compound, space group, case, method, remark, E_form [eV]
CaLaNi4Ge2, P-6m2, "neutral La interstitial, 32-atom cell, from the pure elements", HSE06, doubtful: it includes the strain energy of another functional's geometry, 2.06